Computed values

4H-SiC, chlorine at the carbon position paired with gallium at the silicon position (ClC–GaSi), 4H polytype, charge 0, on the Si site with 4 C at 1.89 to 1.90 Å and the C site with 4 Si at 1.88 to 1.90 Å, atom: Ga with 3 C at 1.93 to 1.94 Å and 1 Cl at 2.35 Å, part of the defect by HSE06 ΔSCF on r2SCAN geometries (remark: such values missed their lab check, which had only other elements) → core-level Ga 2p binding-energy shift (relative to Ga on Si's site at charge -1) 1.41 eV
SiO₂/4H-SiC(11̄00), O atom (bonded to 2 Si at 1.63 to 1.65 Å with an angle of 124°; 3.1 Å from the defect's centre; 0.3 Å into the amorphous SiO2 from the interface) at interstitial H (charge -1; 1.2 Å into the amorphous SiO2 from the interface) in a stack by r2SCAN ΔSCF on HSE06 geometries (remark: atoms' shifts narrowly missed their lab check; one small model of the interface; its carriers may lie in a trap of the stack's own; atoms move off their sites; the H stays a proton, with its electrons on the stack's own atoms) → core-level O 1s binding-energy shift (relative to the mean line inside the amorphous SiO2 without the defect) -0.99 eV
single-layer AlGaS₂Se with the α-In₂Se₃ structure, layer sequence S–Al–Se–Ga–S from the bottom, the polar form is the one with its fourfold metal below, in a form with sixfold metals and the middle anion off-centre, on the polar form's lattice by DFT (PBEsol) (remark: not checked against measurements) → energy relative to the polar form -188.31 meV per 5-atom cell
an extra Ag atom in amorphous ZrSiO4, charge +1, mean over cells' lowest sites by r2SCAN meta-GGA (remark: this method missed its lab check; a learned potential made the glass) → distance from Ag to its nearest atom 2.26 Å
short-circuited TiN(111)/ZrO₂(001)/TiN(111) capacitor with a polar Pca2_1 film and Ti-terminated electrodes, 8 cation planes thick, rock-salt TiN strained to fit the film, abrupt single-domain model, polarization counted from cubic fluorite, with 1/2 O removed and 1/2 N added for each outermost cation at its top interface by LDA on r2SCAN+rVV10 geometries (remark: not checked against measurements; a band edge is near the Fermi level in r2SCAN+rVV10, so carriers may spill into the film; electrons in the film probably pin an interface's barrier) → difference between the polarities in the two interfaces' mean electron barrier (polarized up minus down) -0.07 eV
hydroxylated m-HfO₂(001) with 7.6 bridging OH per nm², reaction O-H* + O-Zr(NMe2)3* → (O)2Zr(NMe2)2* + HNMe2 (later ligand exchange; following O-H* + Zr(NMe2)4 → O-Zr(NMe2)3* + HNMe2; the grafted Zr is bonded to two O and one OH of the surface), 1.06 nm² cell by rev-vdW-DF2//r2SCAN+rVV10 (remark: r2SCAN+rVV10 missed its lab check on barriers) → activation barrier 0.43 eV, reverse barrier (from the adsorbed products) 1.16 eV, overall barrier (largest rise from any state to a later one, desorption included) 1.13 eV
amorphous In-Ga-Zn oxide (In:Ga:Zn = 3:2:1), O atom (bonded to 2 In and 2 Ga; 3.23 Å from the defect) at an O vacancy (charge 0; the missing O was bonded to 1 In, 2 Ga and 1 Zn; nearest metals Ga at 1.8 Å, In at 1.8 Å, Zn at 2.5 Å, Ga at 2.5 Å and Ga at 3.5 Å) by LAK on r2SCAN geometries (remark: such values missed their lab check; a learned potential made the glass) → quadrupole coupling C_Q of ¹⁷O 2.81 MHz
C-type Y₂O₃, calcium at the yttrium position paired with hafnium at the yttrium position (CaY–HfY), in its lowest form at each charge by HSE06 hybrid DFT (remark: not checked against measurements) → transition level above valence band (+1/0) 0.40 eV, pressure coefficient of the transition level's height above the valence band (+1/0) -8 meV/GPa, pressure coefficient of the transition level's depth below the conduction band (+1/0) 37 meV/GPa
reaction MoCp2* → Mo(Cp)* + (Cp)* on Mo(321) by harmonic transition-state theory on rev-vdW-DF2 (remark: this method missed its lab check on barriers; an adsorbate's ring lies on the surface, and has nearly left its metal; the barrier may be too low, as DFT didn't follow the whole path) → log10 of the forward rate constant in s⁻¹ (200 °C) 10.6, log10 of the forward rate constant in s⁻¹ (300 °C) 11.0, log10 of the forward rate constant in s⁻¹ (400 °C) 11.3
reaction NiCp(NO)* → Ni(cyclo[CCHCHCHCH])(NO)* + H* on Al/Ni-terminated NiAl(110) precovered with 12.8 Al per nm², 0.94 nm² cell by RPBE//rev-vdW-DF2 (remark: the surface itself rearranges; the barrier may be too low, as DFT didn't follow the whole path; it binds differently on the clean surface) → energy of the transition state less that on the clean surface, both relative to the gas -1.29 eV
amorphous phase of In-Ga-Zn-O with 2:3:1 cation stoichiometry, O atom (bonded to 2 In and 1 Ga at 1.85 to 2.14 Å), defect-free, quenched sample 7 by r2SCAN meta-GGA (remark: such values missed their lab check; a learned potential made the glass) → quadrupole coupling C_Q of ¹⁷O 4.30 MHz, field-gradient asymmetry η 0.27
amorphous Ga-Zn oxide (Ga:Zn = 2:1), O atom (bonded to 3 Ga; 3.83 Å from the defect) at interstitial H (charge -1; as H on metal; nearest metals Zn at 1.6 Å, Zn at 1.7 Å, Zn at 2.8 Å, Ga at 3.0 Å and Zn at 3.1 Å) by LAK on r2SCAN geometries (remark: such values missed their lab check; a learned potential made the glass; usually not the lowest form at this charge) → quadrupole coupling C_Q of ¹⁷O 5.27 MHz
Me-amd loss from adsorbed Al(Me-amd)(CH₃)₂, giving Al(CH₃)₂* + Me-amd*, on Al/Ru-terminated RuAl(110), Me-amd: N,N'-dimethylacetamidinate by RPBE//rev-vdW-DF2 (remark: this method puts whole depositions too far uphill) → reaction energy (each species adsorbed separately) -0.53 eV
amorphous In-Ga mixed oxide with a molar In-to-Ga ratio of 1:5, O atom (bonded to 3 Ga; 3.10 Å from the defect) at an O vacancy holding one H (charge -1; as H on metal; the missing O was bonded to 3 Ga; nearest metals Ga at 1.6 Å, Ga at 1.8 Å, Ga at 2.5 Å, Ga at 3.4 Å and Ga at 3.6 Å) by HSE06 on r2SCAN geometries (remark: such values missed their lab check; a learned potential made the glass; metals trap two of the electrons, and in HSE06 such forms are almost never as stable as charge +1) → quadrupole coupling C_Q of ¹⁷O 6.31 MHz
In-doped monoclinic ZrO₂ (P21/c) with In on 6.25% of cation sites and charge-compensating vacancies on 1.56% of O sites, clamped to the polar phase's (111) plane at +2% biaxial strain, in its own lowest orientation, one quasi-random Zr30In2O63 cell by HSE06 on r2SCAN+rVV10 geometries (remark: not checked against measurements) → calculated band gap (counting any defect levels) 4.81 eV
zincblende InP, native phosphorus interstitial (Pᵢ), charge +3, Td symmetry, local vibrational mode: the highest of 2 found about its light atoms, 3-fold degenerate, in a phonon gap by RPBE at r2SCAN's lattice (remark: its lab check passed, but had no case like this; further local modes may be missing; may depend on the cell's size and k-points) → harmonic wavenumber 266 cm-1
single Ir impurity in hydrogenated a-SiC with 42% H, charge -1, Fermi level at mid-gap, mean over cells' lowest sites by r2SCAN+rVV10 on r2SCAN geometries (remark: not checked against measurements; the glass is a bond-switching model) → solution energy (against bulk Ir) 0.63 eV, solution energy (against a free Ir atom) -6.95 eV
H adatom on N(CH₃)₂-precovered, Al-terminated Al₃Ta(110) (3.6 N(CH₃)₂ per nm²), 1.4 nm² cell by rev-vdW-DF2 → net Bader charge on the adsorbate -0.66 e, work function change on adsorption -0.05 eV, highest harmonic wavenumber of the adsorbate 1689 cm-1
cubic GaAs in F4̄3m, Ga_As at the As core of the Lomer edge dislocation, Burgers vector 1/2⟨110⟩, line along ⟨110⟩, glide plane (001), core structure: 5/7 ring, one defect per 16.0 Å of line by HSE06 on r2SCAN geometries (remark: the same calculation in r2SCAN missed its lab check in Si; may be much too strong, as the cell's other dislocations add to the shear; the crystal between the cell's cores is strongly sheared) → binding energy to the dislocation (positive if they attract, charge 0) 1.08 eV
H interstitial defect in the vicinity of the monoclinic ZrO₂(001)/a-SiO₂ interface, 0.7 Å into the amorphous SiO2 from interface 1, bonded to 1 O at charge +1, bonded to 1 Si at charge -1 by TASK (remark: one site in one model; shallow levels aren't counted; its depth differs with its charge) → stable charge with the Fermi level at the VBM of monoclinic ZrO2 1 e, stable charge with the Fermi level at the CBM of monoclinic ZrO2 -1 e
α-Al₂O₃, fluorine at the oxygen position paired with zinc at the aluminum position (FO–ZnAl), charge -1, spin 1/2, about C1 symmetry, nucleus: O with 3 Al at 1.81 to 1.90 Å and 1 Zn at 1.93 Å, 1.93 Å from the atom with the most spin by HSE06 hybrid DFT (remark: this charge is never the stable one) → isotropic ¹⁷O hyperfine coupling a -68.4 MHz, axial ¹⁷O hyperfine coupling b (A∥ = a + 2b) -6.35 MHz, quadrupole coupling eQVzz/h of ¹⁷O 1.91 MHz, field-gradient asymmetry η 0.65, net spin on the atom (in its Voronoi cell) 0.045 electrons, net s spin on the atom (in its PAW sphere) 0.007 electrons
Rh(C₂H₄)₂* → Rh(C₂H₄)* + C₂H₄* over RhAl(110) terminated by Al and Rh, AlCl precoverage 5.9 nm⁻², 1.01 nm² cell by rev-vdW-DF2 (remark: this method missed its lab check on clean surfaces' barriers; the barrier may be too high, as the path starts above the reactants' lowest state; the layer rearranges into a higher form than its reference, and a lower one may exist; the barrier may be too low, as DFT didn't follow the whole path) → activation barrier from the adsorbed reactant 2.73 eV, energy of the transition state less that on the clean surface, both relative to the gas 1.32 eV
zincblende BN, carbon at the boron position paired with a hydrogen interstitial defect (C_B–Hᵢ), charge -2, atom: C with 1 H at 1.03 Å, 2 N at 1.47 Å and 1 B at 1.59 Å, part of the defect by r2SCAN ΔSCF (remark: such values missed their lab check) → core-level C 1s binding-energy shift (relative to C on N's site at charge -1) 2.16 eV, initial-state part of the C 1s shift (relative to C on N's site at charge -1) 2.18 eV, final-state (screening) part of the C 1s shift (relative to C on N's site at charge -1) -0.02 eV
Ga_Si near the interface of the SiO₂-capped polar faces of Al₀.₂₅Ga₀.₇₅N, 5.8 Å into the amorphous SiO2 from interface 2, the N face, (000-1), of Al0.25Ga0.75N against SiO2, at a site bonded to 4 O, Fermi level at the VBM of Al0.25Ga0.75N, against α-Ga and Si by r2SCAN meta-GGA (remark: one site in one model; includes a wider rearrangement of the stack; not checked against measurements) → formation energy (charge +1) 5.52 eV
otherwise H-terminated Si(110), reaction SnH4(g) → SnH3* + H* (dissociative adsorption) at two top atoms that face each other across a trough (bare Si and bare Si), 1.25 nm² cell by RPBE//r2SCAN+rVV10 (remark: not checked against measurements) → adsorption energy before reaction (negative if bound) 0.14 eV, reaction energy (from the separated reactants to the product) -2.11 eV
amorphous In2O3, O atom (bonded to 3 In; to 4 In without the defect; 1.86 Å from the defect) at interstitial H (charge +1; as a hydroxyl; nearest metals In at 2.4 Å, In at 2.6 Å, In at 2.7 Å, In at 2.9 Å and In at 3.0 Å) by r2SCAN meta-GGA (remark: such values missed their lab check; a learned potential made the glass; the sign means little, as η is near 1) → quadrupole coupling C_Q of ¹⁷O 4.40 MHz, field-gradient asymmetry η 0.92
amorphous GeS2, reaction S-S + H2 → S-H + H-S of one molecule with one S-S bond, mean over 2 typical bonds by r2SCAN on r2SCAN+rVV10 geometries (remark: barely checked against measurements; a learned potential made the glass; probably about 0.2 eV too low, to judge by coupled cluster on molecules; many such bonds gave no path; at some sites it includes a lasting rearrangement of the glass) → transition-state energy (relative to the free gas and the empty glass) 2.14 eV
the gas-phase ligand exchange Rh(EtCp)(CO)2 + AlH3 → RhH(CO)2 + AlH2(EtCp) by transition-state theory with Eckart tunneling on ωB97M-V//ωB97X-D3(BJ) (remark: not checked against measurements) → log10 of the reaction probability per collision (100 °C, high-pressure limit) -9.7, log10 of the reaction probability per collision (200 °C, high-pressure limit) -7.2, log10 of the reaction probability per collision (300 °C, high-pressure limit) -6.5, log10 of the reaction probability per collision (400 °C, high-pressure limit) -6.2
a single Au adatom at an A step (with a square microfacet) of Hf(0001) by transition-state theory on RPBE with PBEsol's prefactor (remark: the same calculation in r2SCAN+rVV10 missed its lab check on barriers; the slab's magnetism may be an artefact; the prefactor is assumed, and may be tenfold off) → rate per path of descending the step by exchange (25 °C) 8.5e-06 s⁻¹, rate per path of descending the step by exchange (100 °C) 0.024 s⁻¹, rate per path of descending the step by exchange (250 °C) 220 s⁻¹, rate per path of descending the step by exchange (400 °C) 33000 s⁻¹
low-density a-InGaZnO₄ (ρ = 5.53 g/cm³), Ga atom (bonded to 4 O; 3.69 Å from the defect) at an O vacancy (charge 0; the missing O was bonded to 2 In and 2 Ga; nearest metals Ga at 1.8 Å, In at 1.9 Å, Ga at 2.4 Å, In at 2.6 Å and Ga at 3.4 Å) by LAK on r2SCAN geometries (remark: such values missed their lab check; a learned potential made the glass) → quadrupole coupling C_Q of ⁷¹Ga 20.3 MHz
amorphous In-Zn oxide (In:Zn = 5:1), O atom (neighbours In at 2.12 Å (which has 6 O), In at 2.19 Å (5 O), In at 2.27 Å (6 O)), defect-free, quenched sample 4, 1 eV broadening, energy scale calibrated to ZnO's measured peak by r2SCAN with a full core hole (remark: not checked against measurements; a learned potential made the glass) → peak cross-section of the O K-edge absorption (1st of 2 peaks) 0.92 Mb, peak cross-section of the O K-edge absorption (2nd of 2 peaks) 1.02 Mb
the reaction Si2Cl6* → 2 SiCl3* on Ni-terminated δ-Ni2Si(100) (axes b < a < c) precovered with 1.9 PF3 per nm², 1.05 nm² cell by r2SCAN+rVV10//rev-vdW-DF2 (remark: the same calculation in rev-vdW-DF2 missed its lab check on clean surfaces' barriers; close to its periodic image, so may depend on the cell's size; only an estimate, as no saddle converged; the clean surface's value is doubtful) → energy of the transition state less that on the clean surface, both relative to the gas 0.11 eV